Computed values

When the (001) surface of Ba2AuSe [Pmmn] (9.4 Å film) is calculated with HSE (remark: doubtful: it includes the strain energy of another functional's geometry), the surface energy is 0.51 J/m2.

We ran GGA-PBEsol on the (110) surface plane of tetragonal NbRh2Al3 [P4/mmm] (film 8.3 angstroms in thickness) and found that its work function is 4.59 eV.

When orthorhombic La3Al4 [Immm] is calculated with GGA-PBEsol, the volume is 26.8 Å³/atom.

We ran HSE on orthorhombic Y4Co2NiGa [Pmm2] and found that its calculated band gap is 0.00 eV.

We ran r²SCAN on the (001) surface plane of orthorhombic Ag2ZnF5 [Cmcm] (film 5.3 angstroms in thickness) and found that its surface energy is 0.35 J/m2.

We ran PET-MAD-S 1.6 (machine-learned potential) on triclinic Ba4Au3 [P-1] and found that its bulk modulus is 23 GPa.

When a (100) slab of VWRu (t ≈ 8 Å, outermost Ru atoms replaced with Os) is calculated with GGA-PBEsol, the density of states within about 0.2 eV of the Fermi level is 1.005 states/eV per atom.

We ran GGA-PBEsol on the (100) surface plane of tetragonal Ba3Sn2 [P43212] (film 13.1 angstroms in thickness) and found that its work function is 2.69 eV.

We ran rev-vdW-DF2 on the W_Mo^{0} defect (next to 2 Ta and 6 W) in orthorhombic TaW5Mo6 [Immm] (supercell size: 24 atoms) and found that its density of states within about 0.4 eV of the Fermi level is 0.486 states/eV per atom.

We ran r²SCAN on the (100) surface of PbHg4Se5 [Imm2] (8.8 Å film) and found that its surface energy is 0.16 J/m2.

When the (100) surface plane of tetragonal AuAsO4 [I-4] (film 15.1 angstroms in thickness) is calculated with HSE, the calculated smallest direct gap is 3.436 eV.

We ran GGA-PBEsol on S substituting for O in Li8TaO6 [R-3] (4.17% S) and found that its density of states within about 0.4 eV of the Fermi level is 0.325 states/eV per atom.

When the P_S^{0} defect (site 5 of 6) in triclinic NaYP2S6 [P-1] (40-atom supercell, referenced to the pure elements) is calculated with r²SCAN+rVV10 (remark: doubtful: it includes the strain energy of another functional's geometry), the defect formation energy is 2.36 eV.

We ran SOGGA11 on the Mn_Ge defect in α-GeSe (1-in-16 replacement) (remark: doubtful: it includes the strain energy of another functional's geometry) and found that its substitution energy is -0.86 eV.

We ran r²SCAN+rVV10 on the (101) surface plane of tetragonal CrNi4 [I4/m] (film 8.7 angstroms in thickness) and found that its work function is 4.76 eV.

When the (001) surface plane of ReO3-type CaZrF6 (film 4.3 angstroms in thickness) is calculated with PET-OMAD-S+D3(BJ) (machine-learned potential), the surface energy is 0.42 J/m2.

We ran rev-vdW-DF2 on a two-dimensional crystal of hexagonal InGaS2 [P63mc] (1-layer-thick film) and found that its mean electron mass is 0.22 m_e.

When the V_Pt^{0} defect in orthorhombic Ti2PtAl3 [Cmmm] (supercell size: 36 atoms) is calculated with r²SCAN+SOC, the density of states within about 0.4 eV of the Fermi level is 0.627 states/eV per atom.

When the S_O defect (2-fold site) in orthorhombic In2TiO5 [Cmcm] (1-in-30 replacement) is calculated with HSE, the calculated widest gap near the Fermi level is 3.588 eV and the calculated gap between filled and empty levels is 3.588 eV.

When Ba3Pd7In2 [C2/m] is calculated with AM05, the density of states within about 0.4 eV of the Fermi level is 0.423 states/eV per atom.

When the (100) surface plane of tetragonal Ti2CuH2 [I4/mmm] (film 9.3 angstroms in thickness) is calculated with LDA (remark: doubtful: it includes the strain energy of another functional's geometry), the surface energy is 2.16 J/m2.

When the Ca_Ba defect in cubic LiBa2RuO6 [Fm-3m] (1-in-8 replacement) is calculated with BLYP (remark: doubtful: it includes the strain energy of another functional's geometry), the substitution energy is 0.69 eV.

When rhombohedral KNaSrCaBr6 [R3] is calculated with PET-OMAD-S (machine-learned potential), the elastic Debye temperature is 147.2 K.

When the (010) surface plane of orthorhombic Nb5Cr [Cmmm] (film 20.0 angstroms in thickness) is calculated with HSE12s, the calculated band gap is 0.00 eV.

We ran r²SCAN on the (11-20) surface of LiNbO3-type MgTiO3 [R3c] (5.1 Å film) and found that its electron affinity is 3.21 eV.

We ran GGA-PBEsol on the Mg_Hf defect (15-fold site) in hexagonal Hf5Ge3 [P63/mcm] (1-in-20 replacement) and found that its substitution energy is 1.11 eV.

We ran r²SCAN on tetragonal Nb2Ir2In [P4/mbm] and found that its density of states within about 0.2 eV of the Fermi level is 0.497 states/eV per atom.

When the (110) surface of MnRuIrGe [F-43m] (6.3 Å film) is calculated with GGA-PBEsol, the density of states within about 0.2 eV of the Fermi level is 0.768 states/eV per atom, the spin polarisation near the Fermi level is 19.97 % and the largest spin moment on one atom is 3.487 μB.

We ran HISS on the (100) surface plane of tetragonal SrGaAlSe4 [P4/nbm] (film 15.3 angstroms in thickness) and found that its calculated smallest direct gap is 3.478 eV.

We ran r²SCAN+SOC on the (0001) surface plane of rhombohedral Au6AgSn8 [R-3] (film 12.5 angstroms in thickness) and found that its work function is 4.25 eV.

When monoclinic MgZn3S2Te2 [Pm] is calculated with GGA-PBEsol, the energy of formation is -0.64 eV/atom.

When the (11-20) surface plane of hexagonal Y2PTe [P63/mmc] (film 8.1 angstroms in thickness) is calculated with r²SCAN, the surface energy is 1.18 J/m2.